PbInCl3 (R3c) by r2SCAN, averaged at 300 K => average effective mass of holes 1.922 m0
LiAl7 (P4/mmm) by GGA-PBEsol => ΔEf -0.03 eV atom⁻¹
RuOsSi₂ (ruthenium osmium silicide) (Fm-3m) by GGA-PBEsol => computed Eg 0.00 eV
CsNa₂As (cesium sodium arsenide) (Fm-3m) by r2SCAN+rVV10 => ΔEf -0.43 eV atom⁻¹